Simulation summary

compound	symmetry	method	atomic volume [Å^3/atom]
NaMnP	P4/nmm	SevenNet-0 (machine-learned potential)	17.1